Calculated properties

When CuRbO2 [Cmcm, orthorhombic] is calculated with DFT-HSE06, the birefringence at 193 nm on HSE06's bands is 0.714.
We ran DFT-HSE06 on PdTlF6 [P-1, triclinic] and found that its birefringence at 193 nm on HSE06's bands is 0.849 and its refractive index at 193 nm on HSE06's bands is 1.94.